Within r2SCAN, CdZn3Mn4S8 [P1] is found to have a total magnetic moment per atom of 0.0 μB per atom. Within AMSET without the carriers' screening of phonons (r²SCAN's bands fitted to HSE06's, with spin-orbit coupling), silver indium ditelluride [I-42d] (temperature: 600, bands: hse06, carriers: electrons, doping: 19) is found to have an electron mobility at 600 K (AMSET) of 502 cm²/(V s), a μe (AMSET, 600 K, second-best axis) of 492 cm²/(V s), a fraction of electron scattering due to polar phonons in the pure crystal at 600 K of 92 %, a polar optical phonon scattering rate of electrons in the pure crystal at 600 K of 30.7 per ps, an AMSET carrier mobility at an n-type doping level of 10¹⁹ cm⁻³ and T = 600 K of 277 cm²/(V s) and a σ (AMSET, ne = 10¹⁹ cm⁻³, T = 600 K) of 444 S/cm. Ba3GeTe5 [Pnma] (temperature: 300) was studied in Boltzmann equation in PET-MAD, on a structure that the potential relaxed and DFT didn't, where its directionally averaged lattice contribution to the thermal conductivity at 300 K (MLFF + BTE) equals 0.25 W/m·K, its BTE-calculated κ_latt in the direction of easiest heat flow at 300 K (ML interatomic potential) equals 0.27 W/m·K, its min. principal κL (300 K, BTE, MLIP) equals 0.24 W/m·K, its lattice thermal conductivity anisotropy ratio κ_max/κ_min at 300 K (BTE, machine-learned potential) equals 1.14, its isotropic average of κl at 300 K in the absence of isotopic disorder (MLFF-based Boltzmann transport calculation) equals 0.26 W/m·K and its average phonon linewidth as a percentage of frequency at 300 K from a BTE calculation with a machine learning potential (MLP) equals 7.45 %. Within r2SCAN, MnZn3 [P6_3/mmc] is found to have a formation energy from the elements of -0.1 eV/atom. Within r2SCAN, NiCu3Ga4Al4 [I-42m] is found to have a calculated E_gap of 0.0 eV. Within r2SCAN, CsAl(CN2)2 [Fdd2] is found to have a cell volume per atom of 20 Å^3/atom. MgCdZnAs2 [I4_1/acd] was studied in r²SCAN+rVV10, where its formation energy from the elements equals -0.4 eV/atom. Within HSE06, calcite LuBO3 [R-3c] is found to have a calculated E_gap of 7.0 eV. CaSnN2 [R-3m] was studied in r²SCAN+rVV10, where its K0 equals 162 GPa. The (100) surface of NiNb2O6 [P42/mnm] was studied in r²SCAN+U, where its specific surface energy equals 1.1 J/m^2. LiZr3Co3SnBi2 [P3m1] was studied in r²SCAN+rVV10, where its cell volume per atom equals 18 Å^3/atom. Within HSE06, Cs2RbAg2GaS4 [P21/c] is found to have a calculated minimum direct band gap of 3.02 eV. The (110) surface of Ba2HgTaO6 [Fm-3m] was studied in r²SCAN+rVV10, where its electron work function equals 6.0 eV. Within r2SCAN, the (112) Ni3Ge surface [I4/mmm] (non-spin-polarized) is found to have a specific surface energy of 1.7 J/m^2. Within r2SCAN, the (10-17) Ca2Ir3In surface [R-3m] is found to have an electron work function of 3.5 eV. Pb7Mn2Si6O21 [R3c] was studied in r2SCAN, where its formation energy from the elements equals -2.3 eV/atom. AlSiSe [R-3m] was studied in HSE06, where its calculated E_gap equals 1.8 eV. half-Heusler ZrPtSn (carriers: holes) was studied in full matrix elements in PBEsol, on HSE06's bands, where its full-matrix-element hole mobility equals 140 cm²/(V s). Within r2SCAN, Sc3VO [P4/mmm] is found to have a cell volume per atom of 18 Å^3/atom. the (110) β-beryllium diiodide surface was studied in r²SCAN+rVV10, where its specific surface energy equals 0.2 J/m^2. NiMn(BO3)2 [R-3] (temperature: 300) was studied in r²SCAN+U (remark: without scattering by spins), where its maximum directional κL at 300 K from the r2SCAN+U phonon Boltzmann transport equation equals 26.50 W/m·K, its orientation-averaged κph at 300 K with all elements monoisotopic (Boltzmann transport, r2SCAN with a Hubbard U correction) equals 24.48 W/m·K, its κL along a at 300 K (BTE, r2SCAN+U) equals 26.50 W/m·K, its lattice contribution to the thermal conductivity along b at 300 K (Peierls–Boltzmann equation, r2SCAN with a Hubbard U correction) equals 26.50 W/m·K and its c-axis lattice thermal conductivity at 300 K from the Boltzmann transport equation with r2SCAN+U equals 18.76 W/m·K. KBa11Ru3OsH24O3F [Pm] was studied in HSE06, where its calculated E_gap equals 3.1 eV. Ba2PbSc2S6 [C2/c] was studied in r2SCAN, where its density ρ equals 4.59 g/cm³, its E_compound − E_competing phases equals 39 meV per atom and its cohesive energy Ec equals 4.98 eV/atom. Within r²SCAN with independent particles and HSE06's gap, at long wavelengths, Ga8Ge2As8H9Cl8F [P3m1] is found to have a static birefringence Δn (IPA) of 0.447 and a long-wavelength refractive index (IPA) of 2.34.